First-principles data

## MoB<sub>2</sub>O<sub>6</sub> (space group No. 62), (0 1 1)-oriented surface
r2SCAN meta-GGA results
ionization energy: 8.44 eV